Computed values

* Al₄S₄BrClI₂ (P1): rVV10 calculated direct gap Eg,dir 1.738 eV
* Rb₂NaLiSe₂ (P4̄m2): TASK calculated direct gap Eg,dir 4.925 eV